Simulation summary

With HSE06, we obtain for P42/nmc-phase Hf0.5Zr0.5O2 whose cation sites are 6.25% Be and whose O sites are 3.12% vacant, the vacancies compensating the dopant (zero stress, one Hf15Zr15Be2O62 special quasirandom structure (SQS)) (remark: not checked against measurements; the tetragonal cell is distorted, and is tetragonal only on average) a calculated electronic band gap (counting any defect levels) of 5.61 eV.

Calculations on the elementary step Al(C2H5)2* + * → Al(C2H5)* + C2H5* on Al-terminated Al3Ti(110) with optB88-vdW//rev-vdW-DF2 (remark: the same calculation in rev-vdW-DF2 missed its lab check; no saddle, as the path falls straight to the products; the top lies below the separated reactants or products) yield a ΔE_max of the proposed path vs. adsorbed reactant of 0.03 eV.

With PBEsol, we obtain for non-polar orthorhombic (Pbcn) HfO2 with La on 6.25% of the cation sites, Sc on 6.25% of the cation sites and compensating vacancies on 3.12% of the O sites (stress-free, one quasi-random Hf28La2Sc2O62 cell) (remark: not checked against measurements) an energy relative to the polar o-phase (Pca2_1) of 68.7 meV per formula unit.

With r²SCAN+rVV10//rev-vdW-DF2, we obtain for scission of surface-bound CHOH into surface-bound CH and OH on the Al/Ni termination of NiAl(110) (remark: not checked against measurements) an energy change of the surface reaction, each species adsorbed on its own of -1.30 eV.

With RPBE on rescaled r²SCAN geometries, we obtain for a freestanding (101) thin film (t = 0.37 nm) of tetragonal Mo2N (molybdenum nitride) (space group I41/amd, no. 141) (conduction along [1-1-1] at 300 K, slab of 6 atomic layers cleaved to leave Mo 0.94 Å above the underlying Mo/N plane on each face) (remark: not checked against measurements) a ballistic conductance normalised to width of 4.62 G₀/nm, a ballistic Landauer conductance per cross-sectional area G/A of 0.949 ×10¹⁵ S/m², a ratio of ballistic conductance per cross-sectional area to that of the bulk of 1.06, a σ/σ_bulk (same constant τ) of 0.934 and a relative contribution of the majority spin channel to the total ballistic conductance of 51 %.

With HSE06+rVV10 on r²SCAN+rVV10 geometries, we obtain for Ir adatom on free-standing 1H-MoS2 monolayer with a MoS_3 vacancy cut from the upper face, one Mo removed with three of its S neighbours (remark: not checked against measurements; the top is a crossing of two electronic states; leaving the opening costs more) an activation energy for passing through the sheet from above, starting from the landing site of 0.09 eV and an Eb(bottom→top) through the sheet, referenced to the landing site of 0.15 eV.

With HSE06 on r²SCAN geometries, we obtain for the IDB* configuration of the (10-10) inversion domain boundary in hexagonal InP (indium phosphide) (space group P63mc, no. 186) (remark: not checked against measurements) a fault energy per unit area of 166 mJ/m².

With ωB97M-V//ωB97X-D3(BJ), we obtain for the gas-phase dissociation Si(NMe2)2(OiPr) → Si(NMe2)(OiPr) + NMe2 (remark: not checked against measurements) a bond strength (BDE, 0 K) of 1.74 eV.

With r²SCAN+rVV10, we obtain for the reaction O-H* + Ru(tmm)(CO)3 → O-Ru(CO)3(tmm·H)* (Ru(tmm)(CO)3 = tricarbonyl(trimethylenemethane)ruthenium) at a full inhibitor layer of (dimethylamino)trimethylsilane (bound by SiMe3(NMe2) + H* → SiC3H9* + C2H7N; 2.8 per nm²) on a-SiO2 slab with 4.1 surface OH per nm² (cell footprint 1.45 nm²) (remark: not checked against measurements; an unconfirmed saddle; one patch of a glass that a learned potential made; the slab has a lower form) a TS energy relative to separated reactants of 2.37 eV, a surface reaction barrier starting from the adsorbed state of 2.90 eV and a shift of the transition-state energy by the inhibitor, inhibited less uninhibited surface, each at its best site of 2.20 eV.

With ωB97M-V/C-PCM//B3LYP-D4, we obtain for Si–N bond cleavage in SiH(NH2)2-NHSiH3 (a cluster model of H-rich nitride or polysilazane) by OH⁻ in aqueous solution (3 added explicit waters, c(etchant) = 1 mol/L, along the associative path) (remark: this method missed its lab check) a ΔGRC relative to isolated reactants (T = 25 °C) of 33.6 kJ/mol, a free energy of the Si–O bond-forming transition state TS1 relative to the isolated reactants at 25 °C of 53.1 kJ/mol, a relative free energy ΔG of the adduct IM1 at 25 °C (separated reactants taken as zero) of 19.6 kJ/mol, a ΔG of TS2 vs. separated reactants (H transfer, 25 °C) of 55.2 kJ/mol, a ΔG(IM2) relative to isolated reactants (adduct, T = 25 °C) of 49.0 kJ/mol and a TS3 free energy vs. free reactants (Si-N bond rupture, 25 °C) of 53.0 kJ/mol.

Calculations on tetragonal ScAg2 intermetallic (space group I4/mmm, no. 139) (r²SCAN geometry) with LAK yield a ⟨vF⟩ of 6.60 ×10⁵ m/s.

Calculations on the γ-line for a rigid shift of 1/6[11-2] on the (111) plane of cubic Ru (space group Fm-3m, no. 225) (second-layer slip adjacent to an intrinsic SF, as for deformation twinning) with PBEsol on r²SCAN geometries (remark: not checked against measurements) yield a unstable stacking fault energy (also relaxed sideways, relative to the perfect crystal) of 241 mJ/m².

With ωB97M-V//r²SCAN+rVV10, we obtain for the reaction Y* + F* + H2(g) → YH* + HF(g) at a top Y atom (originally bonded to 8 F) on YF3(010) (simulation cell with a 1.66 nm² cross-section parallel to the surface) (remark: not checked against measurements) a reaction energy of ligand uptake of 2.40 eV.

With rev-vdW-DF2, we obtain for I adatom layer on the (110) face of tungsten (1.14 nm² of surface per periodic cell) an eΦ at an adsorbate coverage of 3.5 per nm² of 4.10 eV, an average net Bader charge on each adsorbate at 3.5 nm^-2 of -0.38 e, an eΦ at an adsorbate coverage of 4.4 per nm² of 4.06 eV, an average net Bader charge on each adsorbate at 4.4 nm^-2 of -0.37 e, an eΦ at an adsorbate coverage of 5.3 per nm² of 4.03 eV and an average net Bader charge on each adsorbate at 5.3 nm^-2 of -0.37 e.

With harmonic transition-state theory on rev-vdW-DF2, we obtain for the reaction C2* → 2 C* on Mo(110) precovered with 10.7 O per nm² (1.12 nm² of surface per periodic cell) (remark: this method missed its lab check on clean surfaces' barriers; the layer rearranges into a higher form than its reference, and a lower one may exist; the layer has a lower arrangement that the search missed) a base-10 logarithm of the forward reaction rate constant in s⁻¹ at 200 °C of 6.3, a base-10 logarithm of the forward reaction rate constant in s⁻¹ at 300 °C of 7.5 and a base-10 logarithm of the forward reaction rate constant in s⁻¹ at 400 °C of 8.3.

With r²SCAN on r²SCAN+rVV10 geometries, we obtain for a free-standing (001) film of 2 cation layers cut from polar orthorhombic (Pca21) ZrO2 (polar axis c, 1×2 cell, with 1 × (O²⁻ added on the positive face and O²⁻ taken off on the negative face) per 53 Å² cell, faces named by its polarization as cut) (remark: not checked against measurements; the film left that phase as it relaxed, and what it became depends on the search) a slab energy in excess of the bulk crystal divided by the total area of both surfaces of 1.371 J/m^2, a ΔE vs. bulk monoclinic (P21/c) of 1191.9 meV per cation and a difference in vacuum energy level, positively poled face minus negatively poled face of 0.28 eV.

Calculations on a (001) slab in vacuum with 2 cation layers cleaved from bulk θ-Al2O3 (space group C2/m) (hkl relative to a 11.8 Å × 2.9 Å × 5.6 Å cell, unpassivated) with one-shot HSE06 on r²SCAN+rVV10 orbitals and geometries (remark: not checked against measurements; the film left that phase as it relaxed, and what it became depends on the search; the k-mesh can miss a band edge) yield an ionisation energy I (mean of top and bottom faces) of 7.69 eV, an electron affinity averaged over both surfaces of 2.88 eV and a calculated electronic band gap (counting any surface states) of 4.81 eV.

With RPBE + transition-state theory with r²SCAN vibrations, we obtain for the Rh vacancy on Si-terminated B20 RhSi(111) (bulk-terminated, minimum-surface-energy termination) (remark: the same calculation in r2SCAN missed its lab check on pure metals' adatoms; a lower path may exist; this ideal face wouldn't be stable in equilibrium) a log10[D_defect (cm²/s)] at T = 300 °C of -16.8, a log10(δD_s / cm³ s⁻¹) at 100 °C, stoichiometric crystal of -52.4, a log10(δD_s / cm³ s⁻¹) at 300 °C, stoichiometric crystal of -36.4 and a log10(δD_s / cm³ s⁻¹) at 400 °C, stoichiometric crystal of -32.0.

With harmonic transition-state theory on r²SCAN+rVV10//rev-vdW-DF2, we obtain for the reaction SiH3SiHSiH3* → SiH3SiH* + SiH3* on Co/Si-terminated CoSi(100) (remark: the same calculation in rev-vdW-DF2 missed its lab check on barriers; the slab's lower magnetic state isn't used) a base-10 logarithm of the forward reaction rate constant in s⁻¹ at 200 °C of 2.3, a base-10 logarithm of the forward reaction rate constant in s⁻¹ at 300 °C of 4.2, a base-10 logarithm of the forward reaction rate constant in s⁻¹ at 400 °C of 5.5 and a log₁₀(k_−1/s⁻¹), reverse step, per site with θ = 1 for each reacting adsorbate, T = 300 °C of 7.8.

With rev-vdW-DF2//r²SCAN+rVV10, we obtain for the reaction N(surface) + 3/2 F2(g) → 3 F(surface) + 1/2 N2(g) on AlN(10-10), with one F on each top Al and one H on each top N, after replacing 4.3 N per nm² by 3 F each (simulation cell with a 0.93 nm² cross-section parallel to the surface) (remark: not checked against measurements; a rebuilt layer, which a real surface needn't reach) an integral reaction energy at this coverage, averaged from zero coverage of -9.95 eV.

Calculations on wurtzite-structure GaN with 12.5% cation-site occupancy by titanium and 4.17% charge-compensating metal-site vacancies (zero stress, one Ga40Ti6N48 special quasirandom structure (SQS)) with r²SCAN+rVV10 (remark: not checked against measurements) yield a unit-cell parameter a of 3.196 angstrom and a unit-cell dimension along the c axis of 5.166 angstrom.

Calculations on a Zn atom (neighbours O at 1.91, 2.01 and 2.05 Å; H at 1.64 Å; nearest metal Ga at 3.00 Å; 1.64 Å from the defect) at an O vacancy holding one H (charge -1; as H on metal; the missing O was bonded to 1 In, 1 Ga and 1 Zn; nearest metals Zn at 1.5 Å, Ga at 1.6 Å, In at 2.4 Å, Ga at 3.1 Å and Zn at 3.3 Å) in amorphous In-Ga-Zn oxide (In:Ga:Zn = 1:3:2) with r2SCAN (remark: such values missed their lab check; a learned potential made the glass; the structure isn't a minimum in HSE06; metals trap two of the electrons, and in HSE06 such forms are almost never as stable as charge +1) yield a ⁶⁷Zn NMR quadrupolar coupling parameter C_Q of -23.2 MHz and a quadrupolar asymmetry of 0.69.

With ωB97M-V//ωB97X-D3(BJ), we obtain for the gas-phase dissociation SnEt3Cl⁺ → SnEt3 + Cl⁺ (remark: not checked against measurements) an E_diss at 0 K of 8.85 eV.

Calculations on polar Pca2₁ ZrO2 with cation-site fractions of 12.5% In and 12.5% Nb (zero external stress, one special quasi-random Zr24In4Nb4O64 cell, domain-wall-free switching with interchange of the spacer and polar layers) with HSE06 on r²SCAN+rVV10 geometries yield a calculated electronic band gap (at the transition state) of 4.73 eV.